We ran r²SCAN-D4//rev-vdW-DF2 on gaseous Ga2(C4H11OSi)2(CH2SiMe3)4 in the saturated vapor over solid Ga2(C4H11OSi)2(CH2SiMe3)4 (C4H11OSi has SMILES C[Si](C)(C)C[O-], CH2SiMe3 has SMILES C[Si](C)(C)[CH2-]) (molecular crystal, space group P-1, 2 formula units per primitive cell) (remark: the same calculation in rev-vdW-DF2 missed its lab check on differences between like compounds; melting and decomposition are ignored; this method overstates metal-organics' vapor pressures, on average over tenfold) and found that its equilibrium mole fraction at the temperature corresponding to a vapor pressure of 1 mmHg is 1.